Computed values

Task: estimate the sX-LDA result for a neutral O vacancy in Ba2CuO2F [R-3m] (42-atom cell) (remark: doubtful).
Answer: computed maximum gap around the Fermi energy 2.280 eV

Q: What does HSE06 give for the (100) facet of magnesium zinc telluride (Mg2Zn3Te5) [I-4m2] (4.4 Å thick film)?
A: The computed lowest direct band-gap energy E_dir is 3.231 eV.